the reaction Sc(N(CH3)2)* → Sc* + N(CH3)2* on Al/Sc-terminated Al3Sc(111) by rev-vdW-DF2 → Sc-N distance in the transition state (breaking bond) 4.18 Å, magnitude of the transition state's imaginary frequency (rigid slab) 51 cm-1, net Bader charge on the adsorbate in the transition state 0.23 e, zero-point correction to the forward barrier 0.00 eV